With hybrid DFT (HSE06), we obtain for trigonal HfLaO6Sb in P312 (-0.5% biaxial strain in the (11-20) plane) a calculated bandgap of 5.24 eV.
With SG4, we obtain for orthorhombic tantalum vanadium silicide TaV2Si6 in C222 (at 7.5 GPa) a calculated bandgap of 0.00 eV.